Calculated properties

Q: What does r2SCANh give for Ni₇O₈ [Fm-3m, #225]?
A: The band gap by r2SCANh is 2.04 eV and the excess of the least direct gap over the band gap by r2SCANh is 0.24 eV.

Task: estimate the r2SCANh result for PbNiO(BO3) [Pnma].
Answer: band gap by r2SCANh 1.07 eV and excess of the least direct gap over the band gap by r2SCANh 0.12 eV

Task: estimate the r2SCANh result for FeVO₃ [R-3, #148].
Answer: band gap by r2SCANh 1.02 eV and excess of the least direct gap over the band gap by r2SCANh 0.23 eV

Q: What does r2SCANh give for BaSrCrRuO₆ [P3m1, #156]?
A: The band gap by r2SCANh is 1.57 eV and the excess of the least direct gap over the band gap by r2SCANh is 0.03 eV.